DFT (LDA) gives C₁₈H₁₂N₄ [P-1, triclinic] (remark: doubtful) a hole mass (harmonic mean over directions) of 0.894 m_e.

DFT-r2SCAN predicts that ScAl₃BN₅ [Cm, monoclinic] has a hole mass (harmonic mean over directions) of 1.602 m_e.